crystal & symmetry & system & method & remark & result \\
\hline
zinc-blende SiGe & F-43m & Sn on Ge's site next to interstitial H, an ordered alloy, charge -1, C3v symmetry, local vibrational mode: the 3rd highest of 4, mostly of atoms other than the defect's H, degenerate & DFT (r2SCAN) & the cell may be too small & harmonic wavenumber ν̃ 427 cm⁻¹; harmonic frequency calculated in the 64-atom host supercell with one k-point 425 cm⁻¹; wavenumber ν̃ in the harmonic approximation (Si-30 replacing one Si-28 atom 1.61 Å away from the defect's H) 420 cm⁻¹ \\
TiN(001)/m-HfO2(010)/TiN(001) stack with 3.7 extra O atoms per nm² & - & added O atom (bonded to 5 Ti at 2.05 to 2.29 Å; 2.3 Å into the electrode from the electrode's outer plane) at interstitial O (2.3 Å into the electrode from the electrode's outer plane) in a stack & PBEsol ΔSCF on r2SCAN geometries & atoms' shifts narrowly missed their lab check; one small model of the interface; includes a wider rearrangement of the stack; atoms move off their sites; the shift's zero is unsure by a few tenths of an eV; includes this model's interface dipole & O 1s binding energy shift referenced to the average in defect-free monoclinic HfO2(010) at 3–5.5 Å from the metal -0.16 eV; O 1s initial-state BE shift relative to the average for atoms between 3 and 5.5 Å from the metal in pristine monoclinic HfO2(010) 0.82 eV; final-state contribution to the O 1s core-level shift relative to the average line 3 to 5.5 Å from the metal in defect-free monoclinic HfO2(010) -0.98 eV \\
gaseous Rh(PF3) & - & name: (trifluorophosphine)rhodium & ωB97X-D3(BJ) & - & zero-point vibrational energy (ZPVE) 0.280 eV; ω_min (harmonic) 170 cm⁻¹; highest harmonic frequency 896 cm⁻¹ \\
clean monoclinic HfO2(001) & - & ordered monolayer of the thiol C18H38S (R-SH → RS* + H*, R = octadecyl, H* on a surface anion), surface density 2.53 molecules per nm², 2 in each cell & optB88-vdW on rev-vdW-DF2 geometries & this kind of calculation missed its lab check; such changes were mostly too negative; includes a rearrangement of the surface & surface-dipole contribution to the work function change on coating (vacuum-level step, no band bending) -0.62 eV \\